When a free-standing (001) slab of tetragonal (P42/nmc) HfO2 with 2 cation layers (Miller indices referred to a 3.6 × 3.6 × 5.2 Å cell, 2 H2O adsorbed per 25 Å² surface cell on each side) is calculated with one-shot HSE06 on r2SCAN+rVV10 orbitals and geometries (remark: not checked against measurements; it may have no barrier to the lower form; only metastable), the relative energy (references: bulk monoclinic P21/c and free H2O, 0 K) is 272.6 meV per cation.